Within r2SCAN, hexagonal Mg₂Ga₂O₅ (P6₃/mmc, No. 194) (cell parameters taken from Mg₂In₂O₅) (remark: doubtful) is found to have a hole mass (harmonic mean over directions) of 3.970 m_e.

orthorhombic Ag₂ZnCl₄ (Ama2, No. 40) was studied in PBEsol, where its hole mass (harmonic mean over directions) equals 2.363 m_e and its energy relative to the I-4 order equals 33.39 meV/atom.

tetragonal Na₅CuO₂Te (P4/mmm, No. 123) ([100]–[001] shear strain: +1.2%) was studied in PBEsol, where its hole mass (harmonic mean over directions) equals 1.175 m_e, its energy relative to the unstrained cell equals 0.097 meV/atom and its shear stress equals 0.128 GPa.

Within r2SCAN+D3(BJ)-ATM, C8H5ClN4 (P-1) (at 4.5 GPa) is found to have a hole mass (harmonic mean over directions) of 1.179 m_e.

Within SCAN, trigonal LaLiCdAs₂ (P3m1, No. 156) (-1.5% isotropic strain within the (0001) plane) is found to have a hole mass (harmonic mean over directions) of 0.252 m_e.

Within PBEsol, rhombohedral Zr₂Si₅C₇ (R3m, No. 160) is found to have a hole mass (harmonic mean over directions) of 0.332 m_e.

Within vdW-DF-cx, rhombohedral SrAsH (R3m, No. 160) (-1.5% isotropic strain within the (0001) plane) is found to have a hole mass (harmonic mean over directions) of 0.235 m_e, an energy relative to the unstrained cell of 2.181 meV/atom and a mean in-plane stress, positive in tension of -1.168 GPa.

Within GLLB-SC, monoclinic Ga₂Si₂O₇ (C2/m, No. 12) (uniaxial strain ∥ [001]: -2.4%) (remark: doubtful: the differences between the cells may be largely numerical noise or rounding) is found to have a hole mass (harmonic mean over directions) of 1.581 m_e.

Within r2SCAN, tetragonal LiAgCrO₄ (I-4, No. 82) (remark: doubtful) is found to have a hole mass (harmonic mean over directions) of 8.156 m_e.

Within PBEsol, trigonal LiGeBiSe₃ (P3m1, No. 156) is found to have a hole mass (harmonic mean over directions) of 0.429 m_e, a shear modulus (Hill average) of 25.85 GPa, a Young's modulus (Hill average) of 65.04 GPa, an elastic constant C11 of 90.03 GPa and an elastic constant C12 of 27.84 GPa.

orthorhombic SrMgLa₂O₅ (Immm, No. 71) was studied in TASK, where its hole mass (harmonic mean over directions) equals 1.520 m_e.

Within optPBE-vdW, Na2TlPO4 (I-42m) is found to have a hole mass (harmonic mean over directions) of 0.940 m_e.

hexagonal GaBN₂ (P-6m2, No. 187) was studied in r2SCAN+D3(BJ) (remark: doubtful), where its hole mass (harmonic mean over directions) equals 0.508 m_e.

Within rev-vdW-DF2, trigonal Mg₂In₂S₃Te₂ (P-3m1, No. 164) is found to have a hole mass (harmonic mean over directions) of 0.251 m_e, a shear modulus (Hill average) of 16.69 GPa, a Young's modulus (Hill average) of 42.68 GPa, an elastic constant C11 of 68.17 GPa and an elastic constant C12 of 28.76 GPa.

Within vdW-DF, rhombohedral CsRbO₈BrCl (R3m, No. 160) (remark: doubtful) is found to have a hole mass (harmonic mean over directions) of 5.927 m_e.

trigonal SrNiSO₆ (P312, No. 149) (+1% isotropic strain within the (0001) plane) was studied in PBEsol, where its hole mass (harmonic mean over directions) equals 2.563 m_e, its energy relative to the unstrained cell equals 2.002 meV/atom and its mean in-plane stress, positive in tension equals 3.076 GPa.